At the r2SCAN + transition-state theory with a kT/h prefactor level, near-interface oxygen vacancy in a-Al2O3/a-SiO2 (0.5 Å into the amorphous SiO2 from interface 1, total charge 0, reaction: the O vacancy + H2 → 2 H on its cations) (remark: one path at one site in one model; not checked against measurements) shows a log₁₀ of the forward reaction rate (s⁻¹) including zero-point energy at 125 °C of -18.0, a log₁₀ of the forward reaction rate (s⁻¹) including zero-point energy at 400 °C of -5.2, a log10 of the ZPE-corrected reverse rate constant in s⁻¹ at 125 °C of -20.5 and a log10 of the ZPE-corrected reverse rate constant in s⁻¹ at 400 °C of -6.6.
At the r2SCAN + transition-state theory with a kT/h prefactor level, an O vacancy defect near the interface of an amorphous SiO2 film with a β-Ga2O3(-201) substrate (1.0 Å into the β-Ga2O3 from interface 1, total charge +2, reaction: H in the O vacancy + H on a nearby anion → the vacancy + H2) (remark: one path at one site in one model; not checked against measurements) shows a log₁₀ of the forward reaction rate (s⁻¹) including zero-point energy at 125 °C of -14.8 and a log₁₀ of the forward reaction rate (s⁻¹) including zero-point energy at 400 °C of -3.2.